Compound  Symmetry  Functional  Result
Ba6Co11Ga2O26  P-3m1  r²SCAN+U  magnetization 0.15 T
Sr6AlSb2  P-62m  r²SCAN+rVV10  magnetization 0.034 T; spin polarization ratio at the Fermi level 96 %
RbCu2SnF8  P-1  r²SCAN  magnetization 0.062 T; spin polarization ratio at the Fermi level -100 %
Mn2CoRu  P4/mmm  r²SCAN  magnetization 1.69 T; spin polarization ratio at the Fermi level 59 %
SrCo3Ga2  P6/mmm  r²SCAN  magnetization 0.42 T; spin polarization ratio at the Fermi level -35 %
Cu(HSO4)2  P2_1/c  r²SCAN  magnetization 0.078 T
CrGeTe4  Imma  r²SCAN+rVV10  magnetization 0.16 T; spin polarization ratio at the Fermi level 11 %
Cu2ZnIrO6  R3  r²SCAN  magnetization 0.12 T; spin polarization ratio at the Fermi level -97 %